wurtzite gallium mononitride (space group P6_3mc), ruthenium at the gallium position (Ru(Ga)), charge 0, spin 1/2, about Cs symmetry, nucleus: Ga with 4 N at 1.94 to 1.96 Å, 3.11 Å from the atom with the most spin, mean of 2 alike | DFT-HSE06 (remark: the isotropic part lacks core polarization) | smallest-magnitude principal value of the ⁶⁹Ga hyperfine tensor -9.48 MHz | middle principal value of A(⁶⁹Ga) by magnitude -12.4 MHz | principal value of A(⁶⁹Ga) with the greatest magnitude -13.6 MHz
beta-Ga2O3 (space group C2/m), Zn on Ga's site next to interstitial H, charge +1, spin 1/2, on the Ga site with 4 O at a mean 1.84 Å, about C1 symmetry, nucleus: Ga with 4 O at 1.81 to 1.91 Å, 1.91 Å from the atom with the most spin | DFT-HSE06 (remark: the isotropic part lacks core polarization) | smallest-magnitude principal value of the ⁶⁹Ga hyperfine tensor -63.4 MHz | middle principal value of A(⁶⁹Ga) by magnitude -64.9 MHz | principal value of A(⁶⁹Ga) with the greatest magnitude -67.2 MHz